Calculated properties

Ag diffusing along the (10-11)[1-210] STGB of hcp Ru; RPBE (remark: the same calculation in r2SCAN missed its lab check); segregation energy relative to the most stable site in bulk Ru (negative = favourable): -0.31 eV
O diffusion along the coincidence interface of Ru(0001) with Si-terminated 3C-SiC(111), matched at 4:3 surface cells, rotated by 30°, SiC strained by 1.4% and 1.4%; r²SCAN (remark: this method missed its lab check; an idealized interface); segregation energy relative to the most stable site in bulk Ru (negative = favourable): -2.78 eV